HSE06 gives ordered Zr₀.₂₅Hf₀.₇₅O₂ [#12] (at 6 GPa) a calculated band gap Eg of 5.60 eV. Measurements on unstrained FeB (Pnma) find a band gap of 0 eV (a metal, no gap). MS2 gives β-FeB [Pnma] (+2.4% biaxial strain in the (001) plane) a calculated band gap Eg of 0.00 eV. PBEsol predicts that Ni6As2P [P-6] (+0.75% biaxial strain in the (0001) plane) has an average volume per atom of 11.8 Å^3/atom. LAK predicts that a 2D slab of GeBi₂STe₃ (+4.5% uniaxial strain in its plane, at right angles to a shortest lattice vector, other dimensions held) (remark: doubtful: the k-points may have missed a band edge, or a crossing of bands) has an ionisation energy of 5.42 eV. WC gives Cs₂AuBiBr₆ [#123] a bulk modulus of 27 GPa. PBEsol gives PtPdSi₂ [#31] (+3% uniaxial strain along [010]) a density of electronic states g(E) within roughly 0.2 eV on either side of the Fermi level of 0.240 states/eV per atom, an E_strained − E_unstrained of 6.956 meV/atom and a uniaxial stress σ (positive in tension) of 4.790 GPa. PBE+D3(BJ) predicts that W₃ReS₅Se₃ [#156] has a density of electronic states g(E) within roughly 0.4 eV on either side of the Fermi level of 0.230 states/eV per atom, a DOS spin polarization near EF of 21.23 % and a largest atomic spin magnetic moment of 0.353 Bohr magnetons. PBE predicts that Ba₂ZrFeO₆ [#225] has a ρ of 6.483 g/cm^3, a minimum first-shell coordination distance d_min of Zr of 2.110 Å and a longest center-to-vertex distance in the Zr coordination polyhedron of 2.110 Å.